DFT results

the cyclic adsorbate cyclo[CCCH2CH2CCCH2CH] on an Ir(211) slab was studied in optB88-vdW//rev-vdW-DF2 (remark: the same calculation in rev-vdW-DF2 missed its lab check), where its reaction energy of formation from gaseous CH4 and gaseous H2 equals 6.98 eV.
CH2OH adsorbed on Rh(111) precovered with 7.0 Cl per nm² (1.01 nm² cell) was studied in r2SCAN+rVV10//rev-vdW-DF2 (remark: the same calculation in rev-vdW-DF2 missed its lab check on clean surfaces; the slab's lower magnetic state isn't used), where its formation energy w.r.t. CH4(g) + H2O(g) + H2(g) equals 1.46 eV and its shift in adsorption energy vs. the clean surface (positive if weaker) equals 0.59 eV.